LDA (SIESTA, unrelaxed, basis: double-ζ polarised, transmission mesh ang: 130) predicts that a Σ5 (210) coincidence site lattice (CSL) boundary in Cu has a specific resistance of 0.1463 fΩ m².